| Formula | Symmetry | Method | E_f [eV per atom] |
|---|---|---|---|
| matlockite-type CaBrF | - | r²SCAN+rVV10 | -3.34 |
| MnW7Si16O48 | C2 | r²SCAN+U | -2.67 |